Calculated properties

ScNiSn, thin (100)-oriented layer, about 10 Å thick, with In for the outermost Sn | r2SCAN | mean density of states in a window of roughly ±0.2 eV centred on EF 0.594 states/eV per atom
Nb3Ru4Al(110) surface (space group P4/mmm, tetragonal), 4.3 Å film | HSE06 | mean density of states in a window of roughly ±0.2 eV centred on EF 0.672 states/eV per atom
SrCa2In2Ge(010) surface (space group Cmcm, orthorhombic), 5.8 Å film | r2SCAN | mean density of states in a window of roughly ±0.2 eV centred on EF 0.472 states/eV per atom
Sr3PdCu, (010) film, about 8 Å thick (on the ordered crystal's own axes) | optB88-vdW | mean density of states in a window of roughly ±0.2 eV centred on EF 0.647 states/eV per atom
LaAuZn2Ge(100) surface (space group I4mm, tetragonal), 4.2 Å film | r2SCAN | mean density of states in a window of roughly ±0.2 eV centred on EF 0.707 states/eV per atom
Zr6C5(110) surface (space group C2/m, monoclinic), 4.7 Å film | PBEsol | mean density of states in a window of roughly ±0.2 eV centred on EF 0.768 states/eV per atom
CaPtAl, thin (10-10)-oriented layer, about 12 Å thick (on the ordered crystal's own axes), with Mg for the outermost Ca | N12 (remark: doubtful) | mean density of states in a window of roughly ±0.2 eV centred on EF 0.452 states/eV per atom
AuCu3(110) surface (space group Pmmm, orthorhombic), 8.6 Å film | MS0 | mean density of states in a window of roughly ±0.2 eV centred on EF 0.324 states/eV per atom
BaNbRhAs2(100) surface (space group I-4m2, tetragonal), 6.1 Å film | WC | mean density of states in a window of roughly ±0.2 eV centred on EF 0.692 states/eV per atom
Nb4Ru5Ir(001) surface (space group P-1, triclinic), 12.2 Å film | r2SCAN | mean density of states in a window of roughly ±0.2 eV centred on EF 0.771 states/eV per atom
Rh4Ni (space group I4/mmm, tetragonal) | HSE06 | mean density of states in a window of roughly ±0.2 eV centred on EF 0.823 states/eV per atom
Sr4Cu2Al3(110) surface (space group C2/m, monoclinic), 11.7 Å film | BEEF-vdW | mean density of states in a window of roughly ±0.2 eV centred on EF 0.697 states/eV per atom
ZrTiC (space group C2/m) | PBEsol | mean density of states in a window of roughly ±0.2 eV centred on EF 0.609 states/eV per atom
AgTeSe4 (space group P2/c), (110) surface, 4.0 Å film | PBEsol | mean density of states in a window of roughly ±0.2 eV centred on EF 0.274 states/eV per atom
YZn2Sn2(001) surface (space group Cmcm, orthorhombic), 4.3 Å film | r2SCAN (remark: doubtful) | mean density of states in a window of roughly ±0.2 eV centred on EF 0.624 states/eV per atom
Zr2Pd4ZnAl(10-10) surface (space group P-3m1, trigonal), 3.7 Å film | r2SCAN | mean density of states in a window of roughly ±0.2 eV centred on EF 0.638 states/eV per atom
TaMo6(11-20) surface (space group R-3, rhombohedral), 5.9 Å film | r2SCAN | mean density of states in a window of roughly ±0.2 eV centred on EF 1.122 states/eV per atom
Ta5Pd(101) surface (space group P4/mmm, tetragonal), 12.4 Å film | HSE06 | mean density of states in a window of roughly ±0.2 eV centred on EF 0.687 states/eV per atom
orthorhombic RuB2(100) surface, 14.3 Å film | HSE06 | mean density of states in a window of roughly ±0.2 eV centred on EF 0.157 states/eV per atom
Zr2Ta3C5 (space group I4/mmm) | PBEsol | mean density of states in a window of roughly ±0.2 eV centred on EF 0.305 states/eV per atom
PtSi2(100) surface (space group Pnnm, orthorhombic), 11.3 Å film | r2SCAN+SOC | mean density of states in a window of roughly ±0.2 eV centred on EF 0.437 states/eV per atom
InSn3(0001) surface (space group P6_3/mmc, hexagonal), 5.5 Å film | WC (remark: doubtful) | mean density of states in a window of roughly ±0.2 eV centred on EF 0.524 states/eV per atom
Y2NiZn, thin (110)-oriented layer, about 10 Å thick, with Sc for the outermost Y | r2SCAN | mean density of states in a window of roughly ±0.2 eV centred on EF 0.777 states/eV per atom
Ca5Mg(110) surface (space group P4/mmm, tetragonal), 8.4 Å film | HSE06 | mean density of states in a window of roughly ±0.2 eV centred on EF 0.822 states/eV per atom
Hf5TaFe4 (space group P4/mmm), (101) surface, 9.2 Å film | PBEsol | mean density of states in a window of roughly ±0.2 eV centred on EF 0.808 states/eV per atom
La2YSb2 (space group P4/mbm, tetragonal) | PBEsol | mean density of states in a window of roughly ±0.2 eV centred on EF 1.107 states/eV per atom | Hill-averaged shear modulus GH 35.21 GPa | polycrystalline Young's modulus (Hill) 88.92 GPa | c11 98.82 GPa | c12 38.90 GPa | c13 46.56 GPa
Au5Cu4, thin (001)-oriented layer, about 7 Å thick, with Li for the outermost Au | LDA (remark: doubtful) | mean density of states in a window of roughly ±0.2 eV centred on EF 0.285 states/eV per atom
TaPd8(100) surface (space group I4/mmm, tetragonal), 16.5 Å film | HSE06 | mean density of states in a window of roughly ±0.2 eV centred on EF 0.453 states/eV per atom
ScAgCuIn(110) surface (space group F-43m, cubic), 6.9 Å film | HSE12 | mean density of states in a window of roughly ±0.2 eV centred on EF 0.416 states/eV per atom
CuIn3(010) surface (space group P2_1/m, monoclinic), 3.9 Å film | HSE06 (remark: doubtful) | mean density of states in a window of roughly ±0.2 eV centred on EF 0.761 states/eV per atom
Ca2Mg5Y(100) surface (space group I4/mmm, tetragonal), 5.3 Å film | PBEsol | mean density of states in a window of roughly ±0.2 eV centred on EF 0.944 states/eV per atom
ScPdGa, thin (001)-oriented layer, about 8 Å thick | r2SCAN | mean density of states in a window of roughly ±0.2 eV centred on EF 0.690 states/eV per atom